formula  system  functional  remark  result
CH3O on the (321) surface of molybdenum precovered with 10.8 fluorine atoms per nm²  cell cross-section 1.11 nm^2  rev-vdW-DF2  this method missed its lab check on clean surfaces  E_form (ref. CH4(g), H2O(g), H2(g)) -0.07 eV; ΔE_ads relative to the clean surface (positive = weaker adsorption) 0.76 eV
O interstitial near the SiO2/4H-SiC(1-100) interface  depth 0.1 Å in amorphous SiO2 measured from interface 2, bonds to 3 Si in the +2 charge state and to 2 Si in the -2 state, Fermi energy at the VBM of 4H-SiC, referenced to molecular O2  HISS  one site in one model; includes a wider rearrangement of the stack; the defect moves or rebonds away from this site; its depth differs with its charge; not checked against measurements  formation energy of the +2 charge state -4.08 eV
a Si vacancy near the interface of Hf0.5Zr0.5O2/SiO2 on Si(001)  1.7 Å into the Si from interface 1, the upper (001) face of Si against SiO2, at a site bonded to 4 Si, Fermi level at the VBM of Si, against Si  HSE06  one site in one model; a nearby site is lower; a lower state of another sort isn't counted; includes a wider rearrangement of the stack; not converged with the cell's size; not checked against measurements  formation energy of the -2 charge state 5.47 eV
O_i in the interfacial region of Al2O3 on Ge(001)  1.5 Å into the Ge from interface 2, the lower (001) face of Ge against Al2O3, bonded to 2 Ge at charge 0, bonded to 1 Al + 2 Ge at charge -2, Fermi level at the VBM of Ge, against O2 molecules  r²SCAN  one site in one model; not converged with the cell's size; not checked against measurements  formation energy of the 0 charge state -2.48 eV; formation energy of the -1 charge state -1.54 eV
CHCCCHCHO adsorbed on Rh(100)  -  rev-vdW-DF2  this method missed its lab check  E_form (ref. CH4(g), H2O(g), H2(g)) 5.18 eV
MoP(PF3)4 on Mo/N-terminated β-Mo2N(001)  -  optB88-vdW//rev-vdW-DF2  the same calculation in rev-vdW-DF2 missed its lab check; a pose with a barely broken bond is lower; some starts fell apart, so it may be short-lived  formation energy ΔEf with respect to solid molybdenum and gaseous HF, PH3 and H2 -12.13 eV
AlI2 adsorbed on Al/Cu-terminated η2-CuAl(001) (axes b < c < a)  -  optB88-vdW//rev-vdW-DF2  the same calculation in rev-vdW-DF2 missed its lab check; some starts fell apart, so it may be short-lived  E_form (ref. Al(s), HI(g), H2(g)) -3.62 eV
O vacancy near the SiO2/polar-Al0.25Ga0.75N interfaces  interface 2, Al0.25Ga0.75N (000-1) (N face)/amorphous SiO2, d = 2.7 Å into the SiO2, site bonded to 2 Si atoms, Fermi level at the VBM of Al0.25Ga0.75N, against O2 molecules  r²SCAN  one site in one model; not converged with the cell's size; not checked against measurements  formation energy of the +1 charge state 3.87 eV
atomic H on Cp-precovered Ir(111) (2.5 Cp/nm²)  cell cross-section 1.61 nm^2  optB88-vdW//rev-vdW-DF2  the same calculation in rev-vdW-DF2 missed its lab check on clean surfaces  E_f [reference species: H2(g)] -0.44 eV
V_As near the interface of coherently strained In0.5Al0.5As on In0.5Ga0.5As(001)  5.1 Å into the In0.5Al0.5As from interface 1, at a site bonded to 2 Al + 2 In, Fermi level at the VBM of In0.5Ga0.5As, against grey As  HSE06  one site in one model; not checked against measurements  formation energy of the +1 charge state 2.59 eV; formation energy of the 0 charge state 3.43 eV; formation energy of the -1 charge state 4.09 eV
O-vacancy defect in a-In-Sn-Zn-O of metal composition In:Sn:Zn = 4:1:1 (atomic)  mean across sites, EF at CBM, reservoir ½O2  HISS  a learned potential made the glass; not checked against measurements; some of its traps are shallow in r2SCAN, and may ionise in a larger cell; at some sites another trap is over 1 eV lower  energy required to form the defect in charge state 0 3.70 eV
O_i near the a-HfO2/a-Al2O3 interface  in a-HfO2 1.8 Å from interface 1, nearest neighbours 2 Al + 1 O when q = +2, 4 Al when q = -2, EF set at the a-HfO2 valence-band edge, reference O2 molecules  HISS  one site in one model; the defect moves or rebonds away from this site; not checked against measurements  formation energy of the 0 charge state 0.70 eV